Calculated properties

Q: What does PET-OMat-S (machine-learned potential) give for neutral V_Cd (site 4 of 6) in ordered Cd0.75Hg0.25S (P1) (relative to the pure elements, supercell of 32 atoms)?
A: The formation enthalpy is 3.74 eV.

Q: What does LDA give for a (100)-oriented slab of Ba2Cu2O3 (approximately 13 Å thick, indexed in the unit cell of the ordered structure)?
A: The E_vac − E_VBM is 3.66 eV.

Q: What does PBEsol+DMFT give for N_C in Mn2ZrCSi (Cmcm) (1-in-6 replacement)?
A: The max. long-lived d moment (PM state) is 0.945 Bohr magnetons and the max. instantaneous d moment is 2.125 Bohr magnetons.

Task: estimate the vdW-DF3-opt1 result for Sn8Si7C (P1).
Answer: density of states within about 0.4 eV of the Fermi energy 0.159 states/eV per atom

Task: estimate the HSE06+D3(BJ) result for PtTa2S6 (C2/m).
Answer: calculated band gap 0.00 eV

Q: What does r2SCAN give for neutral Ti_Ir in ordered Zr0.5Ti0.5IrCoZn (P-4m2) (32-atom supercell)?
A: The largest displacement of a host atom is 0.214 angstrom.

Q: What does HSE06 give for neutral Li_i in Ba2SiS4 (P21/m) (28-atom supercell) (remark: doubtful: the cell may not be fully relaxed)?
A: The calculated widest DOS gap near the Fermi level E_F is 3.731 eV.

Q: What does r2SCAN give for the (001) surface plane of orthorhombic Cu3Ge (film thickness 13.5 Å)?
A: The density of states within about 0.2 eV of the Fermi energy is 0.284 states/eV per atom.